First-principles data

## amorphous GeSe, reaction Ge-Se + HF → Ge-F + H-Se of one molecule with one Ge-Se bond, at one 2.4 Å bond picked for a low product, with the attacked Ge bonded to 4 Se, and the leaving Se to 2 Ge at an angle of 94° to the bond
transition-state theory on r²SCAN+rVV10 results
remark: not checked against measurements; a learned potential made the glass; other bonds change too; no tunnelling or back reaction
log10(A/s⁻¹) at 25 °C (ZPE term included in A): 13.8
common logarithm of the rate constant in s⁻¹ at T = 400 °C, given a molecule neighboring the bond: 6.9
log10 of the rate in s⁻¹, normalized per bond, at the equilibrium gas loading for 1 bar and 400 °C: 1.3
log10(A/s⁻¹) at 400 °C (ZPE term included in A): 12.9
common logarithm of the rate constant in s⁻¹ at T = 900 °C, given a molecule neighboring the bond: 9.2
log10 of the rate in s⁻¹, normalized per bond, at the equilibrium gas loading for 1 bar and 900 °C: 3.2

## Si₄₄O₆₆ model of amorphous SiOₓ with x = 1.5, reaction Si-O + H2 → Si-H + H-O of one molecule with one Si-O bond, at a typical Si–O–Si linkage of 156°, breaking bond 1.6 Å, target Si bonded to 4 O, leaving O to 2 Si
transition-state theory on r²SCAN+rVV10 results
remark: not checked against measurements; the glass is a bond-switching model; the attacked bond doesn't fully break; a higher saddle may lie on the way; no tunnelling or back reaction
log10(A/s⁻¹) at 25 °C (ZPE term included in A): 12.2
common logarithm of the rate constant in s⁻¹ at T = 400 °C, given a molecule neighboring the bond: -5.4
log10 of the rate in s⁻¹, normalized per bond, at the equilibrium gas loading for 1 bar and 400 °C: -13.0
log10(A/s⁻¹) at 400 °C (ZPE term included in A): 12.1
common logarithm of the rate constant in s⁻¹ at T = 900 °C, given a molecule neighboring the bond: 1.9
log10 of the rate in s⁻¹, normalized per bond, at the equilibrium gas loading for 1 bar and 900 °C: -4.7

## hydrogenated amorphous silicon carbide (SiC:H) with 42% H (modelled as Si40C44H60), reaction Si-CH3 + HBr → Si-Br + CH4 of one molecule with one Si-CH3 bond, at one 1.86 Å bond picked as typical, with the attacked Si bonded to 4 C, and the leaving C to 3 H and 1 Si at angles of 107°, 113° and 114° to the bond
transition-state theory on r²SCAN+rVV10 results
remark: not checked against measurements; the glass is a bond-switching model; the highest of 2 saddles; no tunnelling or back reaction
log10(A/s⁻¹) at 900 °C (ZPE term included in A): 12.1

## amorphous As2Se3, reaction As-Se + HCl → As-Cl + H-Se of one molecule with one As-Se bond, at one 2.43 Å bond picked for a low transition state and for a low product, with the attacked As bonded to 3 Se, and the leaving Se to 2 As at an angle of 88° to the bond
transition-state theory on r²SCAN+rVV10 results
remark: not checked against measurements; a learned potential made the glass; the highest of 2 saddles; a higher saddle may lie on the way; no tunnelling or back reaction
log10(A/s⁻¹) at 25 °C (ZPE term included in A): 13.4
common logarithm of the rate constant in s⁻¹ at T = 400 °C, given a molecule neighboring the bond: 9.3
log10 of the rate in s⁻¹, normalized per bond, at the equilibrium gas loading for 1 bar and 400 °C: 2.7
log10(A/s⁻¹) at 400 °C (ZPE term included in A): 13.0
common logarithm of the rate constant in s⁻¹ at T = 900 °C, given a molecule neighboring the bond: 10.8
log10 of the rate in s⁻¹, normalized per bond, at the equilibrium gas loading for 1 bar and 900 °C: 4.3

## amorphous SiOₓ with x = 1.75 (modelled as Si40O70), reaction Si-O + H2 → Si-H + H-O of one molecule with one Si-O bond, at one 1.63 Å bond picked as typical, with the attacked Si bonded to 3 O and 1 Si, and the leaving O to 2 Si at an angle of 144° to the bond
transition-state theory on r²SCAN+rVV10 results
remark: not checked against measurements; the glass is a bond-switching model; no tunnelling or back reaction
log10(A/s⁻¹) at 25 °C (ZPE term included in A): 9.1
common logarithm of the rate constant in s⁻¹ at T = 400 °C, given a molecule neighboring the bond: -13.4
log10 of the rate in s⁻¹, normalized per bond, at the equilibrium gas loading for 1 bar and 400 °C: -15.8
log10(A/s⁻¹) at 400 °C (ZPE term included in A): 9.3
common logarithm of the rate constant in s⁻¹ at T = 900 °C, given a molecule neighboring the bond: -3.9
log10 of the rate in s⁻¹, normalized per bond, at the equilibrium gas loading for 1 bar and 900 °C: -6.3

## Si₃₂P₄O₇₄ model of phosphosilicate glass with one phosphorus atom per eight silicon atoms, reaction P=O + H2 → P(H)-OH of one molecule with one P=O bond, for one 1.46 Å P=O bond chosen for a low-energy transition state, attacked P bonded to 4 O, double-bonded O to 1 P
transition-state theory on r²SCAN+rVV10 results
remark: not checked against measurements; the glass is a bond-switching model; other bonds change too; the highest of 2 saddles; rough, as the saddle's unstable mode wasn't resolved; no tunnelling or back reaction
log10(A/s⁻¹) at 25 °C (ZPE term included in A): 9.0
common logarithm of the rate constant in s⁻¹ at T = 400 °C, given a molecule neighboring the bond: -2.4
log10 of the rate in s⁻¹, normalized per bond, at the equilibrium gas loading for 1 bar and 400 °C: -7.5
log10(A/s⁻¹) at 400 °C (ZPE term included in A): 10.1
common logarithm of the rate constant in s⁻¹ at T = 900 °C, given a molecule neighboring the bond: 3.1
log10 of the rate in s⁻¹, normalized per bond, at the equilibrium gas loading for 1 bar and 900 °C: -1.8